Simulation summary

DFT (r2SCAN) gives tetragonal NaRh2GeAs (I4mm) a mean Bader basin volume V_Bader of Na of 8.9 Å3, a mean Bader basin volume V_Bader of Rh of 19.6 Å3, a mean Bader basin volume V_Bader of Ge of 19.0 Å3 and a mean Bader basin volume V_Bader of As of 21.2 Å3.

r²SCAN+rVV10 gives CeHBr2 (R3m) a mean Bader basin volume V_Bader of Ce of 19.3 Å3, a mean Bader basin volume V_Bader of H of 8.1 Å3 and a mean Bader basin volume V_Bader of Br of 35.4 Å3.

r²SCAN+rVV10 gives LiTl2YbCl6 (P21/c) a mean Bader basin volume V_Bader of Li of 3.6 Å3, a mean Bader basin volume V_Bader of Tl of 30.4 Å3, a mean Bader basin volume V_Bader of Yb of 13.4 Å3 and a mean Bader basin volume V_Bader of Cl of 29.7 Å3.

DFT (r2SCAN) gives orthorhombic Sr3O2(PO4) (Cmc21) a mean Bader basin volume V_Bader of Sr of 17.6 Å3, a mean Bader basin volume V_Bader of P of 2.9 Å3 and a mean Bader basin volume V_Bader of O of 17.5 Å3.